Formula	Space group	Case	Theory	Remark	Result
Ru(EtCp)2 adsorbed on bare bixbyite In2O3(111)	-	coverage 0.56 per nm², intact	rev-vdW-DF2//r2SCAN+rVV10	not checked against measurements	Ead (negative values indicate attraction to the surface) -1.08 eV
Si	-	nearest-neighbor B_Si–Cr_i pair, charge +1, spin 2, about Cs symmetry, nucleus: Si with 4 Si at 2.35 to 2.45 Å and 1 Cr at 2.50 Å, 2.5 Å from the atom with the most spin	hybrid DFT (HSE06)	-	Voronoi atomic spin population ρ 0.054 electrons; s-orbital spin population in the atom's PAW sphere -0.003 electrons; p contribution to the site's PAW-sphere spin magnetisation 0.004 electrons; atomic d spin population ρd (PAW sphere) 0.007 electrons
melt-quenched amorphous InGaZnO4 (quench rate 270 K/ps)	-	O atom (bonded to 1 In, 1 Ga and 1 Zn; to 1 In, 1 Ga and 2 Zn without the defect; 2.76 Å from the defect) at an O vacancy (charge 0; the missing O was bonded to 3 In and 1 Ga; nearest metals In at 1.5 Å, In at 2.1 Å, In at 2.4 Å, Ga at 2.8 Å and In at 3.7 Å)	HSE06 on r2SCAN geometries	such values missed their lab check; a learned potential made the glass; the sign means little, as η is near 1	¹⁷O C_Q 3.22 MHz
reaction C2F3Br(g) + e⁻ → CF2CBr(g) + F⁻(g)	-	parent molecule: bromotrifluoroethylene	B2GP-PLYP-D3(BJ)//ωB97X-D3(BJ)	not checked against measurements	thermodynamic energy threshold E_thr at 0 K 1.58 eV
α-cristobalite SiO2(101) with 4.9 NH2 per nm²	-	gain peak (mostly the scissor of NH2 bonded to Si) in the infrared difference spectrum (after less before, reacting groups only, field normal to the surface, 20 cm-1 line width) of the step N-H* + HfCl4 → N-HfCl3* + HCl, 1.6 nm² cell	r2SCAN+rVV10	such values missed their lab check in r2SCAN+rVV10; one of several forms of this termination; the product may have lower forms	harmonic vibrational frequency 1582 cm^-1
AlAs	-	Zr_Al, charge +1, no free-carrier scattering, 1e20 defects/cm³	HSE06 (partly with r2SCAN force constants) + T-matrix and Boltzmann transport	the same calculation in r2SCAN missed its lab check on dopants that give free carriers; the defect's scattering is probably a little low	phonon thermal conductivity at room temperature with mean free paths limited to 20 nm by boundary scattering 6.82 W/(m K); phonon thermal conductivity at room temperature with mean free paths limited to 100 nm by boundary scattering 13.5 W/(m K); phonon thermal conductivity at room temperature with mean free paths limited to 1000 nm by boundary scattering 22.2 W/(m K)
a free-standing (100) film of 4 cation layers cut from α-PbO2-type (Pbcn) TiO2	-	indexed on a 4.5 × 5.5 × 4.9 Å cell, bare	one-shot HSE06 on r2SCAN+rVV10 orbitals and geometries	not checked against measurements; the k-mesh can miss a band edge	VBM depth below the mean vacuum level of the two faces 8.83 eV
(31-42) twin boundary in hcp Ti	-	-	DFT-PBEsol	the same calculation in r2SCAN missed its lab check; may depend on the cell's size; the boundary is a wide layer	GB energy 0.664 J/m2
MoCl5 adsorbed on the clean m-WO3(001) surface	-	coverage 0.92 per nm², intact	r2SCAN+rVV10	not checked against measurements	Ead (negative values indicate attraction to the surface) -1.42 eV
solid Ti(C14H18Si2)(NEt2)2 (C14H18Si2 has SMILES C[Si]1(C)c2ccc[c-]2[Si](C)(C)c2ccc[c-]21)	-	molecular crystal, space group P21/c, 4 formula units per primitive cell, hypothetical packing copied from the Zr analogue	r2SCAN-D4//rev-vdW-DF2	the same calculation in rev-vdW-DF2 missed its lab check on differences between like compounds; the molecule's bonding changes as it leaves the crystal	energy of sublimation in the static-lattice approximation 97.8 kJ mol⁻¹; Δ_subH at 298 K (approximated by static Δ_subE − 2RT) 92.9 kJ mol⁻¹; D4 contribution to ΔE_sub (static) 92.7 kJ mol⁻¹
F-doped amorphous In-Ga-O (one F_O, In:Ga = 3:1)	-	at an O site originally bonded to Ga at 1.93 Å, Ga at 1.93 Å, In at 2.13 Å, Fermi level at the conduction band minimum, against ½F2 and ½O2	DFT (r2SCAN)	a learned potential made the glass; not checked against measurements; one site in one model	ΔEf (charge +1) -1.55 eV
anatase TiO2 co-doped with 1 Bi on Ti and 1 F on O sites per 8 formula units	-	lowest arrangement found, stress-free, space group Cm	r2SCAN+rVV10	not checked against measurements	average bond length at the Ti sites 1.938 angstrom; ECoN(Ti) 5.8; average bond length at the Bi sites 2.295 angstrom; ECoN(Bi) 5.6
clean (111) facet of Cu	-	reaction [C2H5S]* + HfCp(NMe2)3 → NMe2* + [C2H5S]Hf(C5H5)(NMe2)2 (HfCp(NMe2)3 = (cyclopentadienyl)tris(dimethylamido)hafnium) at a full inhibitor layer of ethanethiol (bound by EtSH → C2H5S* + ½ H2; 6.1 per nm²), 1.48 nm² cell	r2SCAN+rVV10	not checked against measurements; a surface atom is drawn up, over an unknown barrier	reaction energy with the products still adsorbed, referenced to the separated reactants 2.16 eV
a-Al2O3 (7.2 OH/nm²)	-	O atom (bonded to C and Al, and to Al of the surface) of intact adsorbed AlMe2(OiPr), coverage 0.90 per nm²	PBEsol ΔSCF on r2SCAN+rVV10 geometries	not checked against measurements; one small patch, and a learned potential made the glass; the surface is metastable, as it has a lower form; a bond of the surface opens	O 1s XPS chemical shift vs. the O atom bonded to C and Al in gas-phase dimethylaluminium isopropoxide (DMAI) 0.23 eV
gas-phase reaction ZnCl(NEt2) → ZnCl(NHEt) + C2H4	-	-	ωB97M-V//PBE0-D3(BJ)	not checked against measurements	one-step enthalpy of the transition state relative to the reactants at 298 K 277.9 kJ mol⁻¹; one-step activation free energy at 298 K and 1 bar 277 kJ mol⁻¹; one-step activation free energy at 500 K and 1 bar 276 kJ mol⁻¹; one-step activation free energy at 700 K and 1 bar 274 kJ mol⁻¹
Co4SnSb12	Im-3	r2SCAN structure	LAK + Boltzmann transport with a constant mean free path	the same calculation in r2SCAN missed its lab check	apparent carrier concentration from the magnitude of the mean Hall coefficient at 295 K 1.54 ×10²² cm⁻³; μH(295 K) per nm of mean free path 1.49 cm²/(V s)
AlN(0001) (3 NH2 + 1 NH3 on every four surface Al atoms) with the surface product of N-H* + MoO2Cl2 → N-MoO2Cl* + HCl	-	reaction MoO2Cl* + H2 → MoHOCl(OH)*, 1.00 nm² cell	ωB97M-V//r2SCAN+rVV10	not checked against measurements; the polar slab has an unscreened field; the precursor's own reaction is doubtful; the reference surface relaxed to a lower form	activation energy from the adsorbed state 1.75 eV; saddle-point energy relative to the isolated reactants 1.64 eV; reaction energy with the products still adsorbed, referenced to the separated reactants 0.56 eV
porous methylated silica glass (SiCOH) containing two CH3 groups per three Si (modeled by Si27C18O45H54)	-	one Ar atom	r2SCAN+rVV10	not checked against measurements; the glass is a bond-switching model; in some cells the top is approximate, as no saddle converged	median permeation barrier over 5 cells (highest point on the lowest-barrier path through the glass, relative to the free gas) -0.10 eV; ZPVE-corrected permeation energy barrier (top of the easiest percolation path through the glass, free gas taken as zero, median over 5 cells) -0.10 eV; 5-cell median of the bottleneck energy on the easiest diffusion path through the glass, relative to the most stable site 0.08 eV; ZPVE-corrected diffusion energy barrier (top of the easiest percolation path through the glass, lowest-energy site taken as zero, median over 5 cells) 0.08 eV
LiPd2Tl	I4/mmm	-	r2SCAN + Boltzmann transport with electron-phonon scattering	this method missed its lab check on Hall coefficients for a constant mean free path; so anisotropic that a polycrystal's value can lie far from the mean	ordinary RH at 295 K (H ∥ a, low-field limit, negative if electron-like) -0.901 ×10⁻¹⁰ m³/C; ordinary Hall coefficient R0 in the low-field limit (T = 295 K, H ∥ c, negative for electrons) 0.971 ×10⁻¹⁰ m³/C; ordinary Hall coefficient R0 in the weak-field limit at 295 K, averaged over directions (negative for electron-like carriers) -0.277 ×10⁻¹⁰ m³/C; lattice-scattering-limited Hall mobility at 295 K based on averages over directions 5.3 cm²/(V s)
the reactant complex of the gas-phase ligand exchange MoO2F2 + AlI3 → MoO2FI + AlFI2	-	singlet	ωB97M-V//ωB97X-D3(BJ)	not checked against measurements	298 K enthalpy referenced to the isolated reactants -93.1 kJ mol⁻¹
clean (110) facet of W	-	MoF6 adsorbed on a full inhibitor layer of aniline (bound by aniline → C6H6N* + ½ H2; 2.0 per nm²), 1.48 nm² cell	r2SCAN+rVV10	-	closest F···W contact, F of the molecule to W of the surface 2.02 angstrom; Mo height of the precursor above the pristine layer's top heavy atom 0.4 angstrom; sum of the Bader net atomic charges over the adsorbed molecule -2.03 e
a-SiC:H with 42 at.% H (modeled as Si40C44H60)	-	reaction Si-Si + HCl → Si-Cl + H-Si of one molecule with one Si-Si bond, at one 2.39 Å bond picked as typical, with the attacked Si bonded to 1 H, 2 C and 1 Si, and the leaving Si to 2 C and 2 Si at angles of 95°, 115° and 130° to the bond	PBE0-D3(BJ) on r2SCAN+rVV10 geometries	the glass is a bond-switching model; the highest of 2 saddles	theoretical electronic gap of the cell at k = 0 in the transition state (TS) 4.04 eV
amorphous oxide of In and Zn in the atomic ratio 5:1	-	In atom (neighbours O at 2.03, 2.11, 2.13 and 2.18 Å; nearest metal In at 3.23 Å; 2.34 Å from the defect) at an O vacancy (charge +1; the missing O was bonded to 3 In; nearest metals In at 2.0 Å, In at 2.0 Å, In at 2.3 Å, Zn at 3.4 Å and Zn at 3.5 Å)	LAK on r2SCAN geometries	a learned potential made the glass; it may ionize in a larger cell; this form is never the stable one in HSE06	s-orbital spin population in the atom's PAW sphere 0.012 electrons; p spin population ρp inside the atom's PAW sphere 0.002 electrons; spin-up minus spin-down d occupation in the atom's PAW sphere 0.004 electrons
CH3CH(CH3)NCHCO(a) → CH3CH(CH3)NCH(a) + CO(a) on the nickel (111) surface	-	-	r2SCAN+rVV10//rev-vdW-DF2	not checked against measurements	reaction energy E_rxn, non-interacting separate adsorbates -0.85 eV